| Crystal | Symmetry | lab value | Method | Result |
|---|---|---|---|---|
| ordered ZnSn0.5Ge0.5O3 | R3 | - | SevenNet-0+D3(BJ) (machine-learned potential) | bulk modulus B_0 160 GPa |
| ScZrRu2 | Fm-3m | - | r²SCAN | N(E) within ~0.2 eV of E_F 0.403 states/eV per atom; mean magnitude of the group velocity on the Fermi surface 7.125 10⁵ m/s; Voigt–Reuss–Hill shear modulus 82.54 GPa; Young's modulus E in the Hill approximation 214.4 GPa; C11 333.0 GPa; C12 99.54 GPa |
| ordered Cd0.4Zn0.6Se0.2Te0.8 | R3m | - | HSE06 | computed energy gap 1.4 eV |
| zinc aluminate | Imma | ZnAl2O4 (gahnite, Fd-3m): density 4.62 g/cm³ (298 K) | r²SCAN | theoretical density 4.599 g/cm³; mean nearest-neighbour (NN) spacing 1.847 Å; lattice constant a 5.649 Å; unit-cell edge length b 5.758 Å; unit cell dimension c 8.140 Å; average Al-site bond length (first coordination sphere) 1.883 Å |